r2SCAN+rVV10 predicts that a freestanding (001)-oriented ZrO2 thin film 6 cation layers thick, cut from the ferroelectric orthorhombic Pca2_1 phase (polar c direction, each 53 Å² 1×2 cell carrying 2 OH⁻ on its positive polar surface and as many H⁺ on its negative one, with 1 Si in place of Zr in the outermost cation plane on the negative side) (remark: not checked against measurements; sensitive to the arrangement of H) has an E_vac offset change vs. undoped film (P+ face minus P− face) of -0.96 eV.
ωB97M-V/SMD//B3LYP-D4 predicts that the Si(OH)-Si + HF2⁻ reaction in water (Si–Si cleavage, (111)-like corner of the H-capped Si10 cage) (1 M etchant, 3 more waters treated explicitly, associative channel) (remark: this method missed its lab check) has a gas-phase electronic contribution to the activation free energy at 25 °C of -71.6 kJ/mol, an implicit-solvent correction to the activation free energy at 25 °C of 89.3 kJ/mol, a ΔZPE term of the free-energy barrier ΔG‡ at 25 °C of -2.4 kJ/mol, a thermal enthalpy component of the free energy barrier at 25 °C of -1.7 kJ/mol and an entropy correction (-TΔS) to the Gibbs activation energy at 25 °C of 60.1 kJ/mol.
ωB97M(2)//PBE0-D3(BJ) gives the gas-phase reaction Mg(NEtMe)2 → MgH(NEtMe) + MeN=CHMe (remark: not checked against measurements) a ΔH_298K for the reaction of 120.9 kJ/mol.
PBE0-D4//rev-vdW-DF2 predicts that Ru(CH3COCHCOCH3)3 in solid form (ordered representation of a disordered molecular crystal, in space group P21/c, primitive cell containing 4 formula units) (remark: the same calculation in rev-vdW-DF2 missed its lab check on differences between like compounds; melting and decomposition are ignored; this method overstates metal-organics' vapor pressures, on average over tenfold; the crystal's vibrations may need more k-points) has a log₁₀(P_sat/Pa) at 25 °C of -3.5, a log₁₀(P_sat/Pa) at 100 °C of 1.0, a log₁₀(P_sat/Pa) at 150 °C of 3.1, a log₁₀(P_sat/Pa) at 200 °C of 4.7 and a T_sub(P_vap = 1 Torr) of 399 K.